With RPBE, we obtain for Ni on the Al sublattice at the Σ5 (210)[001] symmetric tilt GB of Cu3Au-type Al3Sc (A = 1.12 nm² per solute) (remark: not checked against measurements) a change in Griffith work of interfacial separation per solute atom (Rice-Wang, negative if embrittling), solute at the energetically preferred site on either fracture surface of 0.98 eV.
With RPBE, we obtain for Cl substituting for Si at the coincidence interface of B20 CoSi(001) with bcc Ta(110) (one solute atom per 1.15 nm², matched at 6:15 surface cells, rotated by 1°, Ta strained by 2.7% and -3.2%) (remark: the same calculation in r2SCAN missed its lab check; an idealized interface, with no sites tried inside the Ta; the interface was relaxed in a higher electronic state; the host has moments that may be an artifact; the conductor would break within itself first) a change in ideal work of separation per segregant atom, Rice-Wang thermodynamic model, segregant on the Ta fracture surface (negative if embrittling) of -3.07 eV.
With PBEsol, we obtain for tungsten at the coincidence-lattice interface of ruthenium (0001) with the nitrogen-terminated (111) face of TiN (one impurity atom per 1.01 nm², near-coincidence match of 16:13 surface cells, in-plane rotation 13.9°, misfit accommodated by straining TiN 0.3% and 0.3%) (remark: the same calculation in r2SCAN missed its lab check; an idealized interface, with no sites tried inside the TiN) a change in ideal work of separation per segregant atom, Rice-Wang thermodynamic model, segregant on the Ru fracture surface (negative if embrittling) of 0.68 eV.
With r2SCAN, we obtain for Cu at the Σ5 (001) twist boundary in face-centred cubic Ir (A = 0.74 nm² per solute) (remark: only its sign was checked against measurements) a Rice-Wang change in work of separation per solute atom, solute left in its as-cleaved position (negative if embrittling) of -0.41 eV and a ΔW_sep (solute at its as-cleaved surface site) of -0.09 J/m2.
With RPBE, we obtain for O interstitial at the coincidence-site-lattice interface between B20 CoSi(001) and Ti-terminated TiN(111) (one impurity atom per 1.15 nm², near-coincidence match of 6:15 surface cells, in-plane rotation 0°, misfit accommodated by straining TiN 1.5% and -2.4%) (remark: the same calculation in r2SCAN missed its lab check; an idealized interface, with no sites tried inside the TiN; the interface was relaxed in a higher electronic state; the conductor would break within itself first) a Rice-Wang embrittlement energy per solute atom, signed negative for embrittlers and positive for cohesion enhancers, solute ending up on the CoSi fracture surface of -0.19 eV.
Calculations on hcp Ru (10-12)[1-210] symmetric tilt grain boundary containing Sn (A = 0.69 nm² per solute) with r2SCAN (remark: only its sign was checked against measurements) yield a change in Griffith work of interfacial separation per solute atom (Rice-Wang, negative if embrittling), solute at the energetically preferred site on either fracture surface of -2.44 eV and a work of separation with solute minus that without, per area (solute at the most stable site of either fracture surface) of -0.57 J/m2.
With r2SCAN, we obtain for Re at the Σ5 symmetric tilt grain boundary with [001] tilt axis and (310) GB plane in bcc Mo (A = 0.78 nm² per solute) (remark: only its sign was checked against measurements) a change in Griffith work of interfacial separation per solute atom (Rice-Wang, negative if embrittling), solute at the energetically preferred site on either fracture surface of 0.16 eV and a work of separation with solute minus that without, per area (solute at the most stable site of either fracture surface) of 0.03 J/m2.
Calculations on S substituting for Ti at the coincidence interface of C54 TiSi2(001) with Ta-terminated WC-type TaN(0001) (one solute in every 1.38 nm², 7:19 surface cells coincident, 4.2° twist, TaN lattice strained by -1.2% and -1.8%, axes ordered from a (shortest) to c (longest)) with r2SCAN (remark: this method missed its lab check; an idealized interface, with no sites tried inside the TaN; the host has moments that may be an artifact; the conductor would break within itself first) yield a Rice-Wang embrittlement energy per solute atom, signed negative for embrittlers and positive for cohesion enhancers, solute ending up on the TiSi2 fracture surface of -2.31 eV and a segregation-induced change in W_sep per unit area (solute staying on the TiSi2 fracture surface) of -0.27 J/m2.